r²SCAN+U run on Ni4GeO6 in C2/m finished: bulk modulus B0 = 177 GPa
DFT (r2SCAN) run on NbZnGaAl in I-4m2 finished: bulk modulus B0 = 133 GPa